Computed values

r²SCAN+rVV10 gives amorphous Hf59Al41 oxide (remark: a learned potential made the glass; this method failed its lab check; its conductivities tend to be low) a vibrational thermal conductivity at 600 K in the Allen–Feldman model of 1.11 W/(m·K).